According to RPBE//rev-vdW-DF2, MoCl$_{5}$ on Mo(321) (remark: the same calculation in rev-vdW-DF2 missed its lab check; some starts fell apart, so it may be short-lived) has an energy of adsorption (negative = exothermic) of -4.84 eV and a formation energy relative to Mo(s), HCl(g) and H$_{2}$(g) of -5.33 eV. According to r2SCAN+rVV10, BuNH2 adsorbed on bare Cu(111) (coverage 1.14 per nm², intact) (remark: this method missed its lab check) has an adsorption energy, defined as E(adsorbate/surface) − E(surface) − E(free adsorbate) of -1.23 eV. According to r2SCAN+rVV10, HF on the OH/H-terminated Si$_{0.5}$Ge$_{0.5}$(100) surface (OH on each dimer's Si, H on its Ge, on alternate sides of the row) (coverage 0.82 per nm², intact) (remark: not checked against measurements; one random arrangement of the alloy) has an adsorption energy, defined as E(adsorbate/surface) − E(surface) − E(free adsorbate) of -0.72 eV. According to RPBE-D3//r2SCAN+rVV10, acetic acid adsorbed on hydroxylated rutile SnO2(110), with 4.7 terminal OH and 4.7 bridging OH per nm² (coverage 0.78 per nm², intact) (remark: not checked against measurements; depends on the slab's thickness) has an adsorption energy, defined as E(adsorbate/surface) − E(surface) − E(free adsorbate) of -0.55 eV.